Calculated properties

2-MnP4(10-1) surface, P-terminated, with P and Mn beneath | DFT (r2SCAN) | surface energy: 2.33 J/m2
ZnInGeAs3 [Cm], Mg substitutional on In | r²SCAN+rVV10 with HSE06 band edges | transition level above valence band (0/-1): 0.05 eV | transition level below conduction band (0/-1): 0.26 eV
Ba3Sc2O5S(113) surface [P4/mmm], terminated by a half layer of Sc2S, with 2 O beneath, from the bulk band edges | DFT (r2SCAN) | ionization energy: 3.02 eV
CdSiAsP [Cc], O on P's site | hybrid DFT (HSE06) | transition level above valence band (+1/-1): 1.32 eV | transition level below conduction band (+1/-1): 0.50 eV
ZrTaN [P4/nmm] | DFT (r2SCAN) | states at Fermi level with spin-orbit coupling: 0.45 per eV per atom | cohesive energy with spin-orbit coupling: 7.24 eV/atom
rhombohedral B4C(10-11) surface [R-3m], terminated by a half layer of B, with B and 2 B beneath, from the bulk band edges | DFT (r2SCAN) | electron affinity: 4.26 eV
TbO(OH) [P2_1/m], (100) face, H-terminated, with 2 O beneath, from the bulk band edges | hybrid DFT (HSE06) (remark: 4f levels left out) | ionization energy: 5.98 eV
YCuTe2 [P3m1], Ni substitutional on Cu | r²SCAN+rVV10 with HSE06 band edges (remark: further charges may be stable) | emission width at 300 K (electron capture at charge 0): 0.22 eV
corundum Al2O3, V(O)-mediated Cl(O) diffusion, 3+ charge state | hybrid DFT (HSE06) (remark: this method missed its lab check) | migration barrier (in all three dimensions): 2.20 eV
Cr5B2P [I4/mcm], neutral B vacancy, B-rich | DFT (r2SCAN) | formation energy: 2.14 eV
NaHSO4·H2O [Cc], (010) surface, ending in HO over H, from the bulk band edges | hybrid DFT (HSE06) | ionization energy: 8.67 eV
BeSiAsP [I2_12_12_1], P vacancy, in the growth regime where the defect forms most readily | r²SCAN with HSE06 band edges | formation energy with Fermi level at valence band top (charge +1): 1.78 eV | formation energy with Fermi level at valence band top (charge 0): 2.63 eV | formation energy with Fermi level at valence band top (charge -1): 4.07 eV
DyAl3(10-11) surface [R-3m], DyAl-terminated, with Dy beneath | DFT (r2SCAN) | work function: 3.28 eV
Ga2GeTe(101) surface [I-42d], terminated by a half layer of Te, with Ga beneath | r²SCAN+rVV10 | work function: 5.09 eV
cubic WO3(100) surface, terminated by a half layer of O, with WO2 beneath, from the bulk band edges | DFT (r2SCAN) | electron affinity: 6.36 eV; vs experimental value: WO3 (P21/c): electron affinity 6.4 eV
LuPS4 [P21/c], (110) surface, ending in S over 2 S, from the bulk band edges | r²SCAN+rVV10 | ionization energy: 6.66 eV
Ag2(NO3)Br [Pnma], S substitutional on O, 8d (0.07, 0.04, 0.62), μ_i fixed by the compound's decomposition products | r²SCAN with HSE06 band edges (remark: further charges may be stable; By its imaginary polar vibration the perfect crystal would distort at 0 K, and these numbers are for the undistorted form) | formation energy with Fermi level at valence band top (charge 0): 7.19 eV
SrCa8As6 [R-3], Sr on Ca's site, site 6c at 0 0 0.33, in the growth that favours it most | r²SCAN+rVV10 with HSE06 band edges | formation energy with Fermi level in mid gap: -0.08 eV
sinoite (Si2N2O), P substitutional on Si | DFT (r2SCAN) (remark: some electrons of P_Si(-3) may be the host's own) | transition level above valence band (-1/-3): 5.29 eV
Co2FeGa(111) surface [Fm-3m], terminated by a half layer of Ga, with Co beneath | DFT (r2SCAN) | moment within spheres of topmost atoms (Co): 1.75 μB | moment within spheres of topmost atoms (Fe): 2.93 μB
Hf3Si(110) surface [Pm-3m], terminated by a half layer of HfSi, with 2 Hf beneath | DFT (r2SCAN) | tensile surface stress averaged over directions: 2.6 N/m
Cu3PSe2S2 [Pmn2_1], N substitutional on S, in the growth regime where the defect forms most readily | r²SCAN with HSE06 band edges | formation energy with Fermi level in mid gap: 1.46 eV
PuPt2In7(001) surface [I4/mmm], terminated by 2 In, with Pt beneath | DFT (r2SCAN) | work function: 3.72 eV
Mg2Al2S5 [P-3m1], native Al interstitial, in the growth regime where the defect forms most readily | r²SCAN+rVV10 with HSE06 band edges (remark: further charges may be stable) | formation energy with Fermi level in mid gap: 1.15 eV